Ni₂Si [No. 62], migration of the S interstitial, along [010], where transport is fastest, 1 bar S₂ atmosphere, treated as an ideal dilute solution without compound formation | PBEsol + harmonic transition-state theory on rescaled r2SCAN geometries and vibrations (remark: not checked against measurements; the small cell strains the interstitial, raising its energy; the small cell strains the saddle, raising its energy; an unconverged hop may be higher) | log10 P (permeability in atoms/m/s, T = 100 °C) -31.7 | log10 P (permeability in atoms/m/s, T = 400 °C) -10.1 | log10 P (permeability in atoms/m/s, T = 800 °C) 0.0
hydroxylated α-cristobalite SiO₂(101) with 4.9 single silanols per nm², reaction O-Cu(acac)* + H2 → O-CuH* + Hacac (co-reactant's ligand exchange; following O-H* + Cu(acac)2 → O-Cu(acac)* + Hacac; the grafted Cu is bonded to one O of the surface), 1.63 nm² simulation cell | ωB97M-V//r2SCAN+rVV10 (remark: not checked against measurements) | reactant adsorption energy (negative if bound) -0.11 eV | reaction energy after desorption of the gaseous product, relative to the separated reactants 1.53 eV | ΔE_rxn from the separated reactants to the adsorbed products, prior to desorption 0.41 eV | desorption energy of the gaseous product 1.12 eV